{"formula": "Ti₂Ba₃S₇", "sg": "Cmmm", "xc": "r2SCAN+rVV10", "c-axis electron effective mass [m₀]": 0.14, "electron effective mass along a [m₀]": 0.18}
{"formula": "PdAg₂TlF₈", "sg": "Cmmm", "xc": "r2SCAN shifted to the HSE06 gap", "n_a(589 nm)": 3.98, "refractive index along the b axis at 589 nm": 2.66, "n (E ∥ c, λ = 589 nm)": 2.19}